Simulation summary

| Compound | Space group | Case | Method | Result |
|---|---|---|---|---|
| Pt | Fm-3m | biaxially strained by -0.5% in the (001) plane | MEAM (force field) | strain energy per atom 0.612 meV per atom; mean biaxial stress (tension positive) -1.323 GPa |
| Ti3Si3N8 | R3 | - | GGA-PBEsol | cell volume per atom 11 A^3/atom |